1. In2TeO6 in P321: G0W0 with the Bethe-Salpeter equation (from r2SCAN) theoretical optical gap by G0W0 and the Bethe-Salpeter equation 3.48 eV, energy of the lowest direct exciton by G0W0 and the Bethe-Salpeter equation 3.48 eV, theoretical binding energy of the exciton that the optical gap counts 0.22 eV